Calculated properties

rhombohedral SrNiAl2 (R-3m), (11-20) slab, d_slab = 8.3 Å by GGA-PBEsol -> work function Φ 3.57 eV
monoclinic Cd2Zn4SSe5 (Cm) by r²SCAN -> conduction-band effective mass 0.12 m₀
palmierite-type Ba3Nb2O8 (R-3m), Hf substituting for Ba (4-fold site), 1 in 6 by r²SCAN (remark: doubtful) -> energy of substitution 4.72 eV
triclinic InHS (P-1) by r²SCAN+D3(BJ) -> unit-cell parameter a 3.871 angstrom, unit-cell parameter b 3.873 angstrom, unit cell dimension c 10.33 angstrom
tetragonal In2SnTe (I-42d), germanium-for-tin substitution, 1-in-8 replacement by TASK -> calculated maximum gap around the Fermi energy 0.250 eV, calculated energy separation between the highest filled and lowest empty states 0.250 eV
triclinic Mg2CdZn2Se5 (P1), neutral antisite zinc on the selenium sublattice (next to 1 Cd and 3 Mg), 30-atom simulation cell by GGA-PBEsol -> mean outward relaxation of the nearest neighbours around the defect 0.095 angstrom, maximum host-atom displacement 0.207 angstrom
La2ScGe2, slab model of the (100) surface, roughly 8 angstroms thick, using the ordered phase's crystallographic axes, outermost lanthanum atoms replaced by yttrium by MS0 -> work function Φ 2.95 eV
tetragonal BaScP (P4/nmm) by PET-MAD-S 1.6 (machine-learned potential) -> enthalpy of formation -1.10 eV atom⁻¹
Li2TlAsI6 (R-3) by GGA-PBEsol -> enthalpy of formation -0.86 eV atom⁻¹
orthorhombic CsNa2As (Pmmn), neutral sodium vacancy, supercell size: 32 atoms, reference: pure elements by MS0 (remark: doubtful: it includes the strain energy of another functional's geometry) -> formation enthalpy 1.08 eV
CaMg2Cu4 (I4/mmm), (100) surface, 16.4 Å film by SG4 -> average DOS within approximately ±0.2 eV of the Fermi level 0.396 states/eV per atom
trigonal Mg4Zn4S7Se (P3m1), neutral zinc vacancy (site 3 of 4), 48-atom simulation cell by HISS -> calculated maximum gap around the Fermi energy 2.920 eV, calculated energy separation between the highest filled and lowest empty states 0.000 eV, M_tot per cell 2 Bohr magnetons, maximum atom-resolved spin moment 0.414 Bohr magnetons
orthorhombic Ta2Nb10Sn3As (Pmmm), lead-for-tin substitution (next to 10 Nb and 2 Ta), 1-in-6 replacement by optB88-vdW (remark: doubtful: it includes the strain energy of another functional's geometry) -> energy of substitution 1.05 eV
orthorhombic ordered PbS0.2Se0.8 (Immm) by BLYP -> calculated band gap Eg 0.80 eV
PbZnCd2SSe3 (Pm) by PET-OMAD-S (machine-learned potential) (remark: doubtful: the cell and its end members may not have kept one structure) -> formation energy referenced to the Pmm2 phases of PbCd3SSe3 and PbZn3SSe3 -0.363 meV per atom
AgBS2 (R3c), K substituting for Ag, 1 in 6 by PET-OMat-S (machine-learned potential) -> energy of substitution -2.32 eV
tetragonal KC (I41/acd), phosphorus-for-carbon substitution, 1-in-16 replacement by HSE -> calculated maximum gap around the Fermi energy 2.494 eV, calculated energy separation between the highest filled and lowest empty states 1.342 eV, M_tot per cell 1 Bohr magnetons, maximum atom-resolved spin moment 0.247 Bohr magnetons
Ca2SnO4 (Pbam), Mn substituting for Ca, 1 in 8 by PBEsol+SOC -> M_tot per cell 5 Bohr magnetons, maximum atom-resolved spin moment 4.438 Bohr magnetons, largest single-atom μ_orb (magnitude) 0.000 Bohr magnetons
tetragonal Ca2AuGa (P4/mmm), (110) slab, d_slab = 5.0 Å by DFT-LDA -> work function Φ 2.32 eV
scheelite-type CaMoO4 (I41/a), hydrogen-for-oxygen substitution, 1-in-16 replacement by r²SCAN+rVV10 -> M_tot per cell 1 Bohr magnetons, maximum atom-resolved spin moment 0.458 Bohr magnetons
Hg2ZnTe3 (Cc), (010) surface, 6.8 Å film by HSE -> calculated band gap Eg 1.69 eV
trigonal Pt2In3 (P-3m1), chromium-for-indium substitution (6-fold site), 1-in-18 replacement by r²SCAN (remark: doubtful: it includes the strain energy of another functional's geometry) -> energy of substitution 0.66 eV
ZrNb2Si2C5 (P3m1) by HLE17 -> average DOS within approximately ±0.4 eV of the Fermi level 0.329 states/eV per atom
tetragonal SrMoNiP2 (I-4m2), (100) slab, d_slab = 5.8 Å by HSE (remark: doubtful: a missing or small moment may come from starting with too little spin, or none) -> average DOS within approximately ±0.2 eV of the Fermi level 0.345 states/eV per atom
PdSe2 (P21/c), Ag substituting for Pd, 1 in 12 by r²SCAN+rVV10 (remark: doubtful: it includes the strain energy of another functional's geometry) -> energy of substitution 1.35 eV
triclinic Ca3RhZn3 (P-1), neutral zinc vacancy (7-fold site), 28-atom simulation cell by GGA-PBEsol -> average DOS within approximately ±0.4 eV of the Fermi level 0.607 states/eV per atom
TaVSi (P-62m) by PBEsol+SOC -> magnetization M 0.24 μB/atom
BaCuBi (I41md), (110) surface, 5.0 Å film by HSE -> calculated Eg^dir 0.832 eV
orthorhombic TiGeTe4 (Cmc21) by r²SCAN+rVV10+SOC (remark: doubtful: the gap is so narrow that the bands may be inverted) -> conduction-band effective mass 0.43 m₀
rhombohedral VCl3 (R-3), 2D form, layer number N = 1 by rev-vdW-DF2 -> magnetization M 0.50 μB/atom
Ti3O4 (I4/mmm) by HSE (remark: doubtful: the cells may differ in a second way, such as a distortion that only some of them made, so their differences needn't come from the stated change) -> average DOS within approximately ±0.4 eV of the Fermi level 0.235 states/eV per atom
HfTi2N (Cmmm), (100) surface, 6.8 Å film by HSE -> work function Φ 4.27 eV